Simulation summary

* Rb3Np2O5F2 (Cmmm), 237Np Mössbauer spectrum: r²SCAN average isomer shift relative to NpAl₂ -22 mm/s
* KNp2S4 (P2/m), 237Np Mössbauer spectrum: r2SCAN+rVV10 average isomer shift relative to NpAl₂ 8 mm/s
* NpZrO₃ (Pmc2₁), 237Np Mössbauer parameters: r²SCAN average isomer shift relative to NpAl₂ 25 mm/s
* Cs₄LiNp₃O₁₂ (I4/mmm), 237Np Mössbauer parameters: r²SCAN average isomer shift relative to NpAl₂ -62 mm/s